DFT results

formula, symmetry, theory, remark, formation energy from the elements [eV/atom]
cubic InIr₂Mg, No. 225, r²SCAN+rVV10, -, -0.31
monoclinic GeMg₂O₈Si₂, No. 5, MACE-MPA-0+D3(BJ) (machine-learned potential), -, -2.72
monoclinic ordered Cd₀.₂₅Zn₀.₇₅Se₀.₅S₀.₂₅Te₀.₂₅, No. 8, DFT (PBEsol), -, -0.58
tetragonal Ag₂CdI₄, No. 121, DFT-LDA, doubtful: it includes the strain energy of another functional's geometry, -0.57
monoclinic ordered HfS₁.₅Se₀.₅, No. 6, HSE06 hybrid DFT, doubtful: it includes the strain energy of another functional's geometry, -1.69
Hg6BeS2Se5, R3m, DFT (PBEsol), -, -0.23
cubic Ba₂CdIn, No. 225, r²SCAN+D4, -, -0.43
tetragonal silver indium sulfide, No. 115, MACE-MPA-0+D3(BJ) (machine-learned potential), -, -0.47